- Ga2MnSi3 (Cmmm): DFT (r2SCAN) (remark: the magnetic order is undecided) magnetic moment 0.18 μB per atom
- Sn2TiAs4 (P3m1): r²SCAN+rVV10 heat of formation -0.30 eV per atom